Simulation summary

According to r2SCAN+D3(BJ)+SOC, a sheet of Ta2Se (P4/nmm) (2 layers) has a work function of 3.68 eV.